crystal & system & method & remark & result \\
\hline
In-Ga-Zn oxide (amorphous, 2:3:1 metal atomic ratio) & O atom (bonded to 1 Ga and 2 Zn; 3.79 Å from the defect) at an O vacancy holding one H (charge +1; as H on metal; the missing O was bonded to 2 Ga and 1 Zn; nearest metals Ga at 1.7 Å, Ga at 1.7 Å, Zn at 2.6 Å, Ga at 3.5 Å and Zn at 3.5 Å) & DFT (r2SCAN) & not checked against measurements; a learned potential made the glass; includes a lasting rearrangement of the glass; without the cell's charged background, about 0.2 eV higher per unit of positive charge; with the core hole its sign may differ & initial-state O 1s binding-energy shift (relative to its element's mean in the defect-free film) -0.79 eV; initial-state O 1s binding-energy shift (relative to the same atom without the defect) -0.31 eV \\
amorphous Ga-Zn mixed oxide with a molar Ga-to-Zn ratio of 5:1 & O atom (bonded to 3 Ga; 2.45 Å from the defect) at an O vacancy (charge +2; the missing O was bonded to 3 Ga; nearest metals Ga at 1.8 Å, Ga at 1.9 Å, Ga at 2.6 Å, Ga at 3.2 Å and Ga at 3.3 Å) & DFT (r2SCAN) & not checked against measurements; a learned potential made the glass; includes a lasting rearrangement of the glass; without the cell's charged background, about 0.2 eV higher per unit of positive charge; with the core hole its sign may differ & initial-state O 1s binding-energy shift (relative to its element's mean in the defect-free film) 0.06 eV; initial-state O 1s binding-energy shift (relative to the same atom without the defect) -0.17 eV \\
amorphous In-Ga-Zn oxide (In:Ga:Zn = 5:1:6) & O atom (bonded to 2 In and 2 Zn; 2.67 Å from the defect) at interstitial H (charge -1; as H on metal; nearest metals Zn at 1.6 Å, In at 2.0 Å, Zn at 2.4 Å, Zn at 2.6 Å and Zn at 3.2 Å) & DFT (r2SCAN) & not checked against measurements; a learned potential made the glass; usually not the lowest form at this charge; includes a lasting rearrangement of the glass; without the cell's charged background, about 0.2 eV higher per unit of positive charge; with the core hole its sign may differ & initial-state O 1s binding-energy shift (relative to its element's mean in the defect-free film) 0.32 eV; initial-state O 1s binding-energy shift (relative to the same atom without the defect) -0.10 eV \\
amorphous In-Zn mixed oxide with a molar In-to-Zn ratio of 1:2 & O atom (neighbours Zn at 2.02 Å (which has 4 O), In at 2.14 Å (6 O), In at 2.18 Å (6 O)), undefected host, quenched structure no. 5 & DFT (r2SCAN) & not checked against measurements; a learned potential made the glass & initial-state O 1s binding-energy shift (relative to its element's mean in the defect-free film) 0.21 eV \\
amorphous Ga-Zn mixed oxide with a molar Ga-to-Zn ratio of 1:5 & O atom (bonded to 2 Ga and 1 Zn; 2.91 Å from the defect) at an O vacancy (charge 0; the missing O was bonded to 1 Ga and 2 Zn; nearest metals Ga at 1.5 Å, Zn at 1.5 Å, Zn at 1.8 Å, Ga at 3.1 Å and Zn at 3.2 Å) & DFT (r2SCAN) & not checked against measurements; a learned potential made the glass; with the core hole its sign may differ & initial-state O 1s binding-energy shift (relative to its element's mean in the defect-free film) 0.08 eV; initial-state O 1s binding-energy shift (relative to the same atom without the defect) -0.15 eV \\
In-Ga-Zn oxide (amorphous, 1:3:2 metal atomic ratio) & O atom (bonded to 2 In and 1 Ga; 2.82 Å from the defect) at an O vacancy holding one H (charge +1; as H on metal; the missing O was bonded to 2 In, 1 Ga and 1 Zn; nearest metals In at 2.0 Å, Zn at 2.1 Å, In at 2.4 Å, Ga at 3.0 Å and Ga at 3.3 Å) & DFT (r2SCAN) & not checked against measurements; a learned potential made the glass; without the cell's charged background, about 0.2 eV higher per unit of positive charge; with the core hole its sign may differ & initial-state O 1s binding-energy shift (relative to its element's mean in the defect-free film) 0.17 eV; initial-state O 1s binding-energy shift (relative to the same atom without the defect) 0.15 eV \\
In-Ga-Zn oxide (amorphous, 1:3:6 metal atomic ratio) & O atom (of a hydroxyl; neighbours Zn at 2.03 Å (which has 5 O), Zn at 2.19 Å (4 O), In at 2.28 Å (6 O); H at 0.982 Å; 0.98 Å from the defect) at an O vacancy holding two H (charge +2; as one H on metal and a hydroxyl; the missing O was bonded to 2 Ga and 1 Zn; nearest metals Ga at 1.8 Å, Ga at 1.9 Å, Zn at 2.6 Å, Zn at 3.2 Å and Ga at 3.4 Å) & DFT (r2SCAN) & not checked against measurements; a learned potential made the glass; without the cell's charged background, about 0.2 eV higher per unit of positive charge; with the core hole its sign may differ & initial-state O 1s binding-energy shift (relative to its element's mean in the defect-free film) 1.04 eV; initial-state O 1s binding-energy shift (relative to the same atom without the defect) 1.91 eV \\
amorphous In-Ga mixed oxide with a molar In-to-Ga ratio of 1:2 & O atom (bonded to 2 In and 1 Ga; 2.46 Å from the defect) at interstitial H (charge -1; as H on metal; nearest metals In at 1.8 Å, Ga at 1.9 Å, Ga at 2.6 Å, In at 2.7 Å and Ga at 3.2 Å) & DFT (r2SCAN) & not checked against measurements; a learned potential made the glass; usually not the lowest form at this charge; without the cell's charged background, about 0.2 eV higher per unit of positive charge; with the core hole its sign may differ & initial-state O 1s binding-energy shift (relative to its element's mean in the defect-free film) 0.02 eV; initial-state O 1s binding-energy shift (relative to the same atom without the defect) 0.07 eV \\
amorphous In-Ga-Zn oxide (In:Ga:Zn = 2:1:2) & O atom (bonded to 1 Ga and 2 Zn; 3.04 Å from the defect) at an O vacancy with one H 2.2 Å away (charge -1; as H on metal; the missing O was bonded to 1 In and 3 Zn; the metals nearest to the vacant site are Zn at 1.5 Å, In at 1.9 Å, Zn at 2.4 Å, Zn at 2.5 Å and Zn at 3.7 Å) & DFT (r2SCAN) & not checked against measurements; a learned potential made the glass; metals trap two of the electrons, and in HSE06 such forms are almost never as stable as charge +1; without the cell's charged background, about 0.2 eV higher per unit of positive charge; with the core hole its sign may differ & initial-state O 1s binding-energy shift (relative to its element's mean in the defect-free film) -0.02 eV; initial-state O 1s binding-energy shift (relative to the same atom without the defect) -0.07 eV \\
In-Ga-Zn oxide (amorphous, 1:4:1 metal atomic ratio) & O atom (bonded to 2 In, 1 Ga and 1 Zn; to 1 In, 1 Ga and 1 Zn without the defect; 3.78 Å from the defect) at an O vacancy holding one H (charge -1; as H on metal; the missing O was bonded to 1 In and 2 Ga; nearest metals In at 1.7 Å, Ga at 1.9 Å, Ga at 1.9 Å, Ga at 3.2 Å and Ga at 3.6 Å) & DFT (r2SCAN) & not checked against measurements; a learned potential made the glass; metals trap two of the electrons, and in HSE06 such forms are almost never as stable as charge +1; without the cell's charged background, about 0.2 eV higher per unit of positive charge; with the core hole its sign may differ & initial-state O 1s binding-energy shift (relative to its element's mean in the defect-free film) -0.24 eV; initial-state O 1s binding-energy shift (relative to the same atom without the defect) 0.21 eV \\
a-InGaZnO$_4$ & O atom (bonded to 2 In and 2 Ga; 3.30 Å from the defect) at an O vacancy with one H 2.3 Å away (charge +1; as H on metal; the missing O was bonded to 1 In, 1 Ga and 2 Zn; the metals nearest to the vacant site are Ga at 2.0 Å, Zn at 2.2 Å, Zn at 2.4 Å, In at 3.0 Å and Ga at 3.1 Å) & DFT (r2SCAN) & not checked against measurements; a learned potential made the glass; without the cell's charged background, about 0.2 eV higher per unit of positive charge; with the core hole its sign may differ & initial-state O 1s binding-energy shift (relative to its element's mean in the defect-free film) 0.02 eV; initial-state O 1s binding-energy shift (relative to the same atom without the defect) 0.19 eV \\
In-Ga-Zn oxide (amorphous, 1:1:4 metal atomic ratio) & O atom (bonded to 1 In and 3 Zn; 3.74 Å from the defect) at interstitial H (charge -1; as a hydroxyl; nearest metals Zn at 2.3 Å, Zn at 2.5 Å, Zn at 2.5 Å, Zn at 2.6 Å and Zn at 2.9 Å) & DFT (r2SCAN) & not checked against measurements; a learned potential made the glass; metals trap two of the electrons, and in HSE06 such forms are almost never as stable as charge +1; includes a lasting rearrangement of the glass; without the cell's charged background, about 0.2 eV higher per unit of positive charge; with the core hole its sign may differ & initial-state O 1s binding-energy shift (relative to its element's mean in the defect-free film) -0.09 eV; initial-state O 1s binding-energy shift (relative to the same atom without the defect) -0.01 eV \\